Computed values

| Crystal | Space group | Functional | Volume [Å^3/atom] |
|---|---|---|---|
| rhombohedral Ca4CdSn2 | R-3m | DFT-PBEsol | 30 |